According to PBEsol on HSE06 geometries, an O vacancy (charge 0; 3.4 Å into the monoclinic HfO2 from the interface; nearest its centre are Hf at 1.9 Å, Hf at 2.0 Å and Hf at 2.1 Å) in a stack of HfO2 (monoclinic, (001) orientation) on SiO2 (amorphous) (remark: atoms' shifts narrowly missed their lab check; one small model of the interface) has an initial-state O 1s binding-energy shift caused by the defect (one atom 3.5 Å from the defect's centre) of -0.02 eV and an initial-state Hf 4f binding-energy shift caused by the defect (one atom 3.6 Å from the defect's centre) of 0.03 eV.
At the r2SCAN+rVV10//rev-vdW-DF2 level, RhCl(PF3)2 on CH3-precovered Rh(211) (7.9 CH3/nm²) (cell cross-section 1.78 nm^2) (remark: the same calculation in rev-vdW-DF2 missed its lab check on clean surfaces; the layer rearranges into a higher form than its reference, and a lower one may exist; a pose with a barely broken bond is lower; an adsorbed state may be short-lived; a bond is so stretched that an adsorbate may be little more than its pieces; it may split as it lands; the search may have missed a lower arrangement of the layer; the slab's lower magnetic state isn't used) shows a change in adsorption energy from the clean surface (positive if weaker) of 3.19 eV.
At the LAK on r2SCAN geometries level, a Ga atom (bonded to 4 O; to 5 O without the defect; 3.73 Å from the defect) at interstitial H (charge -1; as a hydroxyl; nearest metals Zn at 2.5 Å, Ga at 2.5 Å, Ga at 2.6 Å, Zn at 2.9 Å and Ga at 3.1 Å) in In-Ga-Zn oxide (amorphous, 1:2:1 metal atomic ratio) (remark: such values missed their lab check; a learned potential made the glass; it may ionize in a larger cell; metals trap two of the electrons, and in HSE06 such forms are almost never as stable as charge +1; includes a lasting rearrangement of the glass) shows a quadrupole coupling C_Q of ⁷¹Ga of -17.2 MHz.
At the HSE06 on r2SCAN geometries level, an H atom (neighbours Ga at 1.54 Å (which has 3 O), Zn at 2.07 Å (4 O); nearest O at 2.17 and 2.71 Å) at an O vacancy holding one H (charge +1; as H on metal; the missing O was bonded to 2 Ga and 1 Zn; nearest metals Ga at 2.1 Å, Zn at 2.4 Å, Ga at 2.5 Å, Ga at 2.6 Å and Zn at 3.2 Å) in amorphous Ga-Zn oxide (Ga:Zn = 2:1) (remark: such values missed their lab check, which had only other elements; a learned potential made the glass) shows a quadrupole coupling C_Q of ²H of 0.075 MHz and a field-gradient asymmetry η of 0.25.
According to DD-PBE0 on HSE06 geometries, the (F_O–Zr_Y) defect complex in cubic yttrium sesquioxide [Ia-3] (charge -1, spin 1/2, on the Y site with 6 O at a mean 2.28 Å, about C1 symmetry, nucleus: Y with 5 O at 2.22 to 2.35 Å and 1 F at 2.31 Å, with the most spin) has a net spin on the atom (in its Voronoi cell) of 0.202 electrons.
According to RPBE//rev-vdW-DF2, the reaction SiH3N(CH3)2* → N(CH3)2* + SiH3* on Co/Si-terminated CoSi(100) precovered with 3.4 CO per nm² (1.17 nm² cell) (remark: only an estimate, as no saddle converged) has an energy of the transition state relative to the gas-phase reactant of 0.30 eV.
According to harmonic transition-state theory on rev-vdW-DF2, the reaction Ru(dmbd)(CO)3* → Ru(CH3C(CH)C(CH2)CH3)(CO)3* + H* on Ru(10-15) (dmbd: 2,3-dimethylbutadiene) (remark: this method missed its lab check on barriers; it probably has a faster way to split) has a log10 of the forward rate constant in s⁻¹ (200 °C) of 8.2, a log10 of the forward rate constant in s⁻¹ (300 °C) of 9.1, a log10 of the forward rate constant in s⁻¹ (400 °C) of 9.8 and a log10 of the backward rate constant in s⁻¹ (300 °C, per site at unit coverages) of 0.4.
According to HSE06 on r2SCAN geometries, Si migration by the vacancy mechanism in MoC [P-6m2] (on C's site, paired with a vacancy of C) (remark: not checked against measurements; a hybrid on so coarse a k-mesh is unreliable in a metal; activation energies built on it missed their lab check) has a migration barrier (within the (001) plane) of 2.66 eV.
At the rev-vdW-DF2 level, Al(CH3CH(CH2)CH3)F2 adsorbate on Ni2Al3(10-11) with Al termination (remark: this method missed its lab check on binding energies) shows a harmonic free energy of adsorption at 10 Pa (200 °C) of -1.03 eV, a harmonic free energy of adsorption at 10 Pa (300 °C) of -0.75 eV and a harmonic free energy of adsorption at 10 Pa (400 °C) of -0.47 eV.
At the r2SCAN+rVV10 level, a short-circuited TiN(111)/Al0.67Sc0.33N(0001)/TiN(111) capacitor with a wurtzite film and Ti-terminated electrodes (8 cation planes thick, ordered alloy with zigzag chains of the rarer cation, rock-salt TiN strained to fit the film, abrupt single-domain model, with 1/3 N removed and 1/3 O added for each outermost cation at its top interface, polarized away from the top interface) (remark: the same calculation in HSE06 missed its lab check; the electrode is strained by up to 5.6%) shows an electron barrier (interface that the polarization points away from) of 0.42 eV, an electron barrier (interface that the polarization points toward) of 1.81 eV, a hole barrier (interface that the polarization points away from) of 3.01 eV and a hole barrier (interface that the polarization points toward) of 1.62 eV.
At the DFT-r2SCAN level, zinc blende AlN with Ca on 25% of the cation sites and Ge on 25% of the cation sites (stress-free, one quasi-random Al24Ca12Ge12N48 cell) (remark: not checked against measurements) shows a lattice constant a of 4.602 Å.
At the r2SCAN ΔSCF on r2SCAN+rVV10 geometries level, a C atom (bonded to 3 H and Ga; one of 3 alike) of intact adsorbed GaMe3 on bare GaN(10-10) surface (coverage = 1.01/nm2) (remark: its lab check passed, but had no case like this; at best metastable, as a reacted form is lower) shows a core-level C 1s binding energy (from the vacuum level of the adsorbate-free surface, calibrated to one measured line) of 287.98 eV.
At the r2SCAN on HSE06 geometries level, the (La_Hf–N_O) defect complex in m-hafnium(IV) oxide (charge -1, spin 1/2, on the O site with 4 Hf at a mean 2.20 Å, about C1 symmetry, nucleus: N with 3 Hf at 2.17 to 2.24 Å and 1 La at 2.42 Å, part of the defect and with the most spin) (remark: this charge is never the stable one) shows a quadrupole coupling eQVzz/h of ¹⁴N of 5.52 MHz and a net spin on the atom (in its Voronoi cell) of 0.783 electrons.
According to ωB97X-D3(BJ), the gas-phase reaction of the precursor Pt(CH3)2(cod) with the co-reactant N2H4, giving Pt(CH3)2(NH2)2(cod) by oxidative addition (cod: 1,5-cyclooctadiene) (remark: the path may end in a higher isomer of the product) has a N-N distance (broken bond, in the product) of 4.17 Å, a N-N Mayer bond order (broken bond, in the product) of 0.12, a Pt-N distance (new bond in the product) of 2.09 Å, a Pt-N Mayer bond order (new bond in the product) of 0.92 and a Hirshfeld charge on the Pt in the product of 0.56 e.
At the DFT-HSE06 level, interstitial C in ferroelectric LiTaO3 [R3c] (remark: a lower state may be missing; a charge may not be stable; this method missed its lab check on levels) shows an emission width at 300 K (hole capture at charge -1) of 0.81 eV.
At the PBE0-D3(BJ)//ωB97X-D3(BJ) level, SeH⁻ formation by dissociative electron attachment to gas-phase SeH(hmds), with neutral hmds as co-fragment (hmds: bis(trimethylsilyl)amido) (remark: not checked against measurements) shows a thermochemical threshold energy at 0 K of 0.42 eV.
According to HSE06 ΔSCF on r2SCAN geometries, the (B_N–Mg_B) defect complex in h-boron nitride [P63/mmc] (at the measured lattice, charge +1, atom: Mg with 5 N at 2.26 to 2.69 Å and 7 B at 2.30 to 2.68 Å, part of the defect) (remark: such values missed their lab check, which had only other elements; the frozen core may make Mg's shifts 10 to 20% too large) has a core-level Mg 2p binding-energy shift (relative to Mg on B's site at charge -1) of 4.94 eV.
According to PBEsol (partly with r2SCAN force constants) + T-matrix and Boltzmann transport, Fe on Al's site in AlSb [F-43m] (neutral, 5 unpaired electrons) (remark: the same calculation in r2SCAN missed its lab check; leaves out scattering by the defect's spin or reorientation) has a threshold defect concentration (lowering the lattice thermal conductivity at 300 K by 10%) of 1.8e+19 cm⁻³ and a threshold defect concentration (lowering the lattice thermal conductivity at 300 K by 50%) of 2.4e+20 cm⁻³.
At the LAK on r2SCAN geometries level, a Zn atom (bonded to 5 O at 2.03 to 2.19 Å) in In-Ga-Zn oxide (amorphous, 2:1:3 metal atomic ratio) (pristine structure from quench run 6) (remark: such values missed their lab check; a learned potential made the glass) shows a quadrupole coupling C_Q of ⁶⁷Zn of 17.0 MHz.
According to DFT-HSE06, Ni on Al's site in luzonite Ga3AlAs4 [P-43m] (an ordered alloy) (remark: less sure for a partly filled d or f shell; this method missed its lab check) has a transition level above valence band (0/-1) of 0.24 eV and a transition level below conduction band (0/-1) of 1.43 eV.
At the DFT-r2SCAN level, the (Mg_In–P_In) defect complex in indium monophosphide (charge 0, C1 symmetry, local vibrational mode: the 12th highest of 12 found about its light atoms, in a phonon gap) (remark: further local modes may be missing) shows a share of the mode's kinetic energy (on a P 2.25 Å from the defect's P) of 0.03 and an angle of the motion from a ⟨110⟩ direction (for the defect's P) of 19 degrees.
According to DFT-r2SCAN, (001) cleavage through a layer of substitutional Ge on Si sites in tetragonal moly disilicide [I4/mmm] (C11b structure, 2.44 Ge per nm² or 1 per 4 primitive cells of the plane, neutral cell, cut between atomic planes 1.33 Å apart, with Si outermost on both sides, with Ge in the crystal before cleaving) has a Bader charge of Ge of -0.17 e, a shortest Ge-Si distance of 2.613 Å and an expansion normal to the sheet of 0.02 Å.
At the r2SCAN+rVV10 level, cation–anion co-doped tetragonal Hf0.5Zr0.5O2 (P42/nmc) with Y on 6.25% of cation sites and Cl on 3.12% of anion sites (relaxed lattice parameters and positions (zero stress), one Hf15Zr15Y2O62Cl2 SQS, no configurational averaging) (remark: the tetragonal cell is distorted, and is tetragonal only on average) shows an effective coordination number of Y of 7.2, a mean bond length of Y of 2.311 Å, an effective coordination number of Hf of 6.3, a mean bond length of Hf of 2.130 Å, an effective coordination number of Zr of 6.2 and a mean bond length of Zr of 2.136 Å.
According to HSE06 ΔSCF, an O atom (bonded to 3 Al at 1.76 to 1.84 Å; 2.2 Å from the defect's centre; 2.8 Å into the amorphous Al2O3 from the interface) at an O vacancy (charge +2; 4.4 Å into the amorphous Al2O3 from the interface) in a stack of amorphous Al2O3 on β-Ga2O3(-201) (remark: atoms' shifts narrowly missed their lab check; one small model of the interface; the glass has partly ordered) has a core-level O 1s binding-energy shift (relative to the same atom without the defect) of 2.35 eV.
At the LC-ωPBE-D3(BJ)/SMD//B3LYP-D4 level, HF2⁻-induced Si–H bond rupture in Si(SiH3)3-H (a molecular model of silicon) in aqueous media (4 additional explicit H₂O, etchant at 1 mol L⁻¹, associative reaction path) (remark: this method missed its lab check; the change with temperature is unreliable) shows a log10 of the Eyring rate per bond in s⁻¹ (80 °C, 1 mol/L of etchant) of -1.2.
At the non-spin-polarized r2SCAN+rVV10//rev-vdW-DF2 in VASP level, the reaction SiH2F* → SiH2* + F* on NiSi(010) (remark: the same calculation in rev-vdW-DF2 missed its lab check; these minima needn't be the lowest) shows a forward barrier from the local minimum just before the transition state of 0.078 eV and a reverse barrier from the local minimum just after the transition state of 0.809 eV.
At the level of a collision-limit estimate on CCSD(T)//PBE0-D3(BJ), the gas-phase reaction Mg(OAc)2 → Mg(OAc) + OAc (remark: not checked against measurements; the program warned about an electronic state) shows a log10 of an upper bound on the high-pressure rate constant in s⁻¹ (200 °C) of -41.0, a log10 of an upper bound on the high-pressure rate constant in s⁻¹ (300 °C) of -30.4 and a log10 of an upper bound on the high-pressure rate constant in s⁻¹ (400 °C) of -23.0.
According to RPBE ΔSCF on r2SCAN+rVV10 geometries, a surface Si atom (bonded to 3 Co and 3 Si, and to Sn of the adsorbate; 0.1 Å below the adsorbate-free surface's top heavy atom) beside intact adsorbed SnCl4 on (111)-oriented CoSi2 with a bare surface ending in the atomic planes Si, Co, Si (coverage = 0.91/nm2) (remark: its lab check passed, but had no case like this; partly dissociated, with a bond stretched by over 18%; at best metastable, as a reacted form is lower) has a core-level Si 2p3/2 binding energy (from the Fermi level, calibrated to one measured line) of 99.24 eV and a core-level Si 2p3/2 binding-energy shift (relative to the substrate's own line) of -0.26 eV.
At the ωB97M-V//r2SCAN+rVV10 level, the ligand transfer F* + HBr → Br* + HF, which hands Br to a top Al atom (originally bonded to 5 F) on α-AlF3(01-12) at its fivefold-coordinated site (1.92 nm^2 surface supercell) (remark: r2SCAN+rVV10 missed its lab check on barriers; no saddle was found; the ligand ends on another atom) shows an activation barrier (from the adsorbed state) of 1.18 eV.
At the DFT-HSE06 level, tetragonal ZrO2:Y,W (P42/nmc, 6.25% Y and 3.12% W relative to all cations) (relaxed lattice parameters and positions (zero stress), one Zr29Y2WO64 SQS, no configurational averaging) (remark: not checked against measurements) shows a shortest edge of the pseudocubic cell of 5.090 Å, a middle edge of the pseudocubic cell of 5.107 Å and a longest edge of the pseudocubic cell of 5.196 Å.
According to DFT-r2SCAN, Si substituting for Al at the metastable form of the coincidence interface of Al-terminated θ-CuAl2(001) with Ta-terminated WC-type TaN(0001) (one solute atom per 1.08 nm², matched at 3:15 surface cells, rotated by 15°, TaN strained by 0.1% and -3.7%) (remark: not checked against measurements; an idealized interface, with no sites tried inside the TaN; the clean interface may be only metastable) has a segregation energy from a substitutional site in bulk CuAl2 (negative if bound) (most stable site) of -0.45 eV.
According to DFT-HSE06, the (N_O–N_O) defect complex in rutile germanium(IV) oxide (charge 0, spin 1, about C2h symmetry, nucleus: N with 3 Ge at 1.91 to 1.94 Å, part of the defect and with the most spin, mean of 2 alike) has a net p spin on the atom (in its PAW sphere) of 0.586 electrons.